Simulation summary

DFT (r2SCAN) run on Sr2Pd4Ge3Si (P-4m2) finished: nearest neighbours (Pd–Ge) = 2.50 Å, nearest neighbours (Pd–Si) = 2.50 Å, nearest neighbours (Sr–Ge) = 3.33 Å
DFT (r2SCAN) run on Au2GaSn (#59) finished: nearest neighbours (Au–Ga) = 2.65 Å, nearest neighbours (Au–Sn) = 2.84 Å
DFT (r2SCAN) run on Sr5Ga2Sn (#140) finished: nearest neighbours (Ga–Ga) = 2.49 Å, nearest neighbours (Sr–Ga) = 3.36 Å, nearest neighbours (Sr–Sn) = 3.57 Å
DFT (r2SCAN) run on Cu3Ag (#47) finished: nearest neighbours (Cu–Cu) = 2.51 Å, nearest neighbours (Cu–Ag) = 2.66 Å
r2SCAN+U run on CuMgP2O7 (#14) finished: nearest neighbours (P–O) = 1.50 Å, nearest neighbours (Cu–O) = 1.93 Å, nearest neighbours (Mg–O) = 2.03 Å
DFT (r2SCAN) run on La2VIr3P4 (#115) finished: nearest neighbours (Ir–P) = 2.36 Å, nearest neighbours (V–P) = 2.46 Å, nearest neighbours (La–P) = 3.12 Å
DFT (r2SCAN) run on Zr3ZnIn (P21/m) finished: nearest neighbours (Zr–Zn) = 2.80 Å, nearest neighbours (Zn–In) = 2.85 Å
DFT (r2SCAN) run on Mn5Si3 (#140) finished: nearest neighbours (Mn–Mn) = 2.39 Å, nearest neighbours (Mn–Si) = 2.39 Å, nearest neighbours (Si–Si) = 2.39 Å
DFT (r2SCAN) run on La2Mg17Ru4 (I-42m) finished: nearest neighbours (La–Ru) = 2.46 Å, nearest neighbours (Mg–Ru) = 2.73 Å, nearest neighbours (Mg–Mg) = 2.91 Å
r2SCAN+rVV10 run on Rb3NpCl7 (Cm) finished: nearest neighbours (Np–Cl) = 2.65 Å, nearest neighbours (Rb–Cl) = 3.10 Å
DFT (r2SCAN) run on DyAgSe2 (#19) finished: nearest neighbours (Ag–Se) = 2.71 Å, nearest neighbours (Dy–Se) = 2.85 Å
DFT (r2SCAN) run on Mg2AgGa2Al2 (#12) finished: nearest neighbours (Ag–Al) = 2.57 Å, nearest neighbours (Ga–Al) = 2.57 Å, nearest neighbours (Mg–Ag) = 2.89 Å
r2SCAN+rVV10 run on C4H14F6N2O6P2U2 (#14) finished: nearest neighbours (N–H) = 1.03 Å, nearest neighbours (H–C) = 1.09 Å, nearest neighbours (H–P) = 1.40 Å, nearest neighbours (P–O) = 1.52 Å, nearest neighbours (H–F) = 1.67 Å, nearest neighbours (U–F) = 2.18 Å
DFT (r2SCAN) run on Zr6Ru7Ga16 (#225) finished: nearest neighbours (Ru–Ga) = 2.53 Å, nearest neighbours (Zr–Ga) = 2.81 Å
DFT (r2SCAN) run on Zr4Ge2CN (#164) finished: nearest neighbours (Zr–N) = 2.28 Å, nearest neighbours (Zr–C) = 2.30 Å, nearest neighbours (Zr–Ge) = 2.87 Å
DFT (r2SCAN) run on Zr2Ni4GaSb (#164) finished: nearest neighbours (Ni–Ga) = 2.47 Å, nearest neighbours (Ni–Sb) = 2.52 Å, nearest neighbours (Zr–Ni) = 2.63 Å
DFT (r2SCAN) run on ScNiRuIn (#47) finished: nearest neighbours (Ni–In) = 2.70 Å, nearest neighbours (Sc–Ru) = 2.70 Å
DFT (r2SCAN) run on AgAu14Ga (#38) finished: nearest neighbours (Au–Ga) = 2.86 Å, nearest neighbours (Au–Au) = 2.87 Å, nearest neighbours (Ag–Au) = 2.88 Å
DFT (r2SCAN) run on W3Mo5 (Pmm2) finished: nearest neighbours (Mo–Mo) = 2.73 Å, nearest neighbours (W–Mo) = 2.73 Å, nearest neighbours (W–W) = 2.74 Å
DFT (r2SCAN) run on Zr4AuAs (#124) finished: nearest neighbours (As–As) = 2.77 Å, nearest neighbours (Au–Au) = 2.77 Å, nearest neighbours (Zr–As) = 2.85 Å
r2SCAN+U+rVV10 run on CuFeI2Cl2 (#1) finished: nearest neighbours (Fe–Cl) = 2.24 Å, nearest neighbours (Cu–Cl) = 2.30 Å, nearest neighbours (Fe–I) = 2.57 Å
DFT (r2SCAN) run on Ba2CeTa2N6 (I4/mmm) finished: nearest neighbours (Ta–N) = 1.87 Å, nearest neighbours (Ce–N) = 2.51 Å, nearest neighbours (Ba–N) = 2.86 Å
DFT (r2SCAN) run on CaMgSn (#129) finished: nearest neighbours (Mg–Sn) = 2.96 Å, nearest neighbours (Ca–Sn) = 3.25 Å
DFT (r2SCAN) run on Pd4GeP (#62) finished: nearest neighbours (Pd–P) = 2.37 Å, nearest neighbours (Pd–Ge) = 2.49 Å
DFT (r2SCAN) run on Y4AgC2 (Cmcm) finished: nearest neighbours (Y–C) = 2.48 Å, nearest neighbours (Y–Ag) = 2.97 Å
DFT (r2SCAN) run on Ba4MgSb3O12 (#229) finished: nearest neighbours (Sb–O) = 1.98 Å, nearest neighbours (Mg–O) = 2.15 Å, nearest neighbours (Ba–O) = 2.92 Å
DFT (r2SCAN) run on Ca3CoC4 (#12) finished: nearest neighbours (C–C) = 1.30 Å, nearest neighbours (Co–C) = 1.83 Å, nearest neighbours (Ca–C) = 2.52 Å, nearest neighbours (Ca–Co) = 2.70 Å
DFT (r2SCAN) run on LiAgP2 (Cc) finished: nearest neighbours (P–P) = 2.17 Å, nearest neighbours (Ag–P) = 2.45 Å, nearest neighbours (Li–P) = 2.63 Å
DFT (r2SCAN) run on Ba4Ga3Si20 (Pm-3n) finished: nearest neighbours (Si–Si) = 2.33 Å, nearest neighbours (Ga–Si) = 2.47 Å, nearest neighbours (Ba–Si) = 3.35 Å
r2SCAN+rVV10 run on TlPbI2Br (#63) finished: nearest neighbours (Pb–Br) = 3.01 Å, nearest neighbours (Pb–I) = 3.22 Å, nearest neighbours (Tl–Br) = 3.28 Å
r2SCAN+U run on Cs2PuTa3O12 (#166) finished: nearest neighbours (Ta–O) = 1.96 Å, nearest neighbours (Pu–O) = 2.00 Å, nearest neighbours (Cs–O) = 3.24 Å
DFT (r2SCAN) run on Y6Au2N (#14) finished: nearest neighbours (Y–N) = 2.42 Å, nearest neighbours (Y–Au) = 2.87 Å